DFT results

DFT (r2SCAN) run on monoclinic V6C5 in C2/m, no. 12, (110) face, 12.5 Å slab finished: ⟨dNN⟩ = 1.938 Å, extent of the slab's atomic coordinates along the surface normal = 11.59 Å, shortest interatomic distance d_min = 1.881 Å
SG4 run on Nb2CdO6 in Amm2, no. 38 finished: Debye temperature (elastic) = 216.8 K
r2SCANh run on ordered Hg0.4Zn0.6Se in Cm, no. 8, neutral Zn(Hg) (site 2 of 2), simulation box of 30 atoms finished: calculated largest eigenvalue gap in the neighborhood of the Fermi level = 0.946 eV, calculated ε(lowest unoccupied) − ε(highest occupied) = 0.946 eV
DFT (PBEsol) run on Ag2Te2S in C2/m, no. 12 finished: mean atomic volume = 26.1 Å³ per atom